Calculated properties

Ti7C4Bi3 (Immm)
functional: PBEsol
remark: the magnetic order is undecided
highest magnetic moment on any atom: 0.13 μB
saturation magnetisation μ_0M_s: 0.02 T
magnitude of the spin polarisation P at the Fermi energy: 7 %
min(E_non-FM) − EFM: 2 meV per magnetic atom

Co28Ni (I-43m)
functional: r2SCAN
highest magnetic moment on any atom: 2.07 μB
saturation magnetisation μ_0M_s: 1.92 T
magnitude of the spin polarisation P at the Fermi energy: 67 %
min(E_non-FM) − EFM: 128 meV per magnetic atom

MnScN2 (C2/m)
functional: r2SCAN
highest magnetic moment on any atom: 3.19 μB
saturation magnetisation μ_0M_s: 0.00 T
min(E_non-FM) − EFM: -126.3 meV per magnetic atom

FeSi22O44(AsO4) (P1)
functional: r2SCAN
remark: the magnetic order is undecided
highest magnetic moment on any atom: 3.70 μB
saturation magnetisation μ_0M_s: 0.06 T
min(E_non-FM) − EFM: 0.0 meV per magnetic atom